Computed values

Compound & System & Theory & Remark & Result \\
\hline
clean β-Si$_3$N$_4$(0001) surface & surface Si atom (bonded to H and 3 N; 0.3 Å below the adsorbate-free surface's top heavy atom) beside reacted SiH2(NEt2)2 (split into C8H21N2Si (on N and Si) and H (on Si)), coverage 0.67 per nm² & r²SCAN ΔSCF on r²SCAN+rVV10 geometries & its lab check passed, but had no case like this; the surface is metastable, as it has a lower form; other products may be lower & Si 2p3/2 BE (vs. E$_{vac}$ of the adsorbate-free surface, one-point calibration to experiment) 106.98 eV; Si 2p3/2 relative binding energy (substrate line set to zero) 0.17 eV; Si 2p3/2 XPS shift due to initial-state effects, measured from the substrate's own peak 0.14 eV; Si 2p3/2 core-level shift from the substrate line (final-state part only) 0.03 eV \\
Si(100)-(2×1) with the dangling bond of every dimer atom saturated by one Cl & Si atom (in Cl2Si; bonded to 2 Cl, and to Cl and Si of the surface) of reacted SiCl2 (turned into Cl3Si (with Cl from the slab, on Si)), coverage 0.85 per nm² & PBEsol ΔSCF on r²SCAN+rVV10 geometries & its lab check passed, but had no case like this; other products may be lower & Si 2p3/2 BE (vs. E$_{vac}$ of the adsorbate-free surface, one-point calibration to experiment) 107.51 eV; Si 2p3/2 relative binding energy (substrate line set to zero) 2.50 eV \\